We ran PBE+D3(BJ) on Mo1 S1 Te1 (P3m1, no. 156) ((0001)-plane biaxial strain: +1.6%) and found that its V/N is 21.0 Å^3/atom. Experimentally, unstrained Ti (P63/mmc) has a band gap of 0 eV (a metal, no gap). We ran DFT (PBEsol) on α-Ti (under uniaxial strain of +1.5% in the [112̄0] direction) and found that its computed band-gap energy is 0.00 eV. We ran PET-OMAD-S+D3(BJ) (machine-learned potential) on O8 Sn1 Ti2 Zr1 (I4̄, no. 82) (under uniaxial strain of +1.2% in the [001] direction) and found that its ΔE vs. the undeformed cell is 1.035 meV/atom and its uniaxial normal stress (compression negative) is 2.573 GPa. When Fe1 Li2 Mn3 O8 (R3m, no. 160) is calculated with DFT (PBEsol), the V/N is 9.5 Å^3/atom.